Calculated properties

orthorhombic As2BaIr (001) in Cmcm, 4.5 Å film by DFT-PBEsol => work function 2.95 eV
Y2AuAg3 in P4mm, (110) surface, 7.8 Å film by SOGGA => work function 3.59 eV
CaHf4Zn5 in P4/mmm, (110) surface, 7.0 Å film by DFT (r2SCAN) => work function 4.03 eV
B2 uranium monoarsenide (110), 9.8 Å film by r²SCAN+SOC => work function 3.72 eV
tetragonal BaMnP2Ru (100) in I-4m2, 7.8 Å film by rMS-RPBEl => work function 3.58 eV
Ir2Pd3 in R-3m, (10-11) surface, 7.1 Å film by DFT (r2SCAN) => work function 5.06 eV
hexagonal C2GeInTi4 (11-20) in P-6m2, 7.7 Å film by r²SCAN+SOC => work function 3.43 eV
CaNi2P4 in Fddd, (010) surface, 9.2 Å film by optPBE-vdW => work function 4.20 eV
FePd2Zn, slab cut parallel to the (110) plane, about 8 Å thick, with Ga for the outermost Zn by vdW-DF-cx => work function 4.53 eV
FeGa6Y2, slab cut parallel to the (111) plane, about 15 Å thick (on the ordered crystal's own axes), with In for the outermost Ga by DFT (LDA) => work function 4.28 eV
WNi4 in I4/m, (101) surface, 6.0 Å film by DFT (r2SCAN) => work function 4.82 eV
tetragonal Ca4FeO5 (110) in I4/m, 10.4 Å film by r²SCAN+rVV10 => work function 1.77 eV
AlGa2Pd2, slab cut parallel to the (10-10) plane, about 11 Å thick (on the ordered crystal's own axes), with Tl for the outermost Ga by TM => work function 4.04 eV
Sr2Pd in Pnma, (001) surface, 19.3 Å film by optPBE-vdW => work function 2.77 eV
Ca3Mg2In2, (001) film, about 10 Å thick (on the ordered crystal's own axes) by DFT (LDA) => work function 1.82 eV
monoclinic Ge2NbSi2W (100) in C2/m, 4.1 Å film by DFT (r2SCAN) => work function 4.50 eV